DFT results

tetragonal AlGa₂InAs₄ [P4̄2m, no. 111], Mg_In, 1 in every 4 substituted / SevenNet-l3i5 (machine-learned potential) / ΔE_sub: -0.55 eV